First-principles data

gas-phase dissociation SnCl(NMe2)⁺ → SnCl + NMe2⁺ by ωB97M-V//ωB97X-D3(BJ) (remark: not checked against measurements; a structure keeps a stray imaginary mode; a ground state's spin is unsure; the ion is taken intact, though it has a lower isomer) → E_diss at 0 K 3.69 eV